Simulation summary

We ran r2SCAN+rVV10 on orthorhombic CsGdMnTe3 (Cmcm) and found that its E(VB) − E(VB−1) in the spin channel of the valence-band maximum is 0.00 eV.
We ran r2SCAN+U on triclinic Li6V2O7 (P-1) and found that its E(VB) − E(VB−1) in the spin channel of the valence-band maximum is 0.00 eV.
We ran r2SCAN+U on tetragonal Cs2UI5Cl (I4mm) and found that its E(VB) − E(VB−1) in the spin channel of the valence-band maximum is 0.00 eV.
When SrEu(OH)2I2 (Cm) is calculated with r2SCAN, the E(VB) − E(VB−1) in the spin channel of the valence-band maximum is 0.00 eV.